Computed values

We ran r²SCAN+rVV10 on ZnCuAgSiTe$_{4}$ [I$\bar{4}$, No. 82] (for T = 300 K) and found that its wavenumber below which modes carry 50% of the heat in a polycrystal with 100 nm grains is 39 cm-1 and its wavenumber below which modes carry 90% of the heat in a polycrystal with 100 nm grains is 94 cm-1. When tetragonal Nb$_{3}$Si (for T = 600 K) is calculated with DFT (r2SCAN), the wavenumber below which modes carry 50% of the heat in a polycrystal with 100 nm grains is 83 cm-1 and the wavenumber below which modes carry 90% of the heat in a polycrystal with 100 nm grains is 146 cm-1.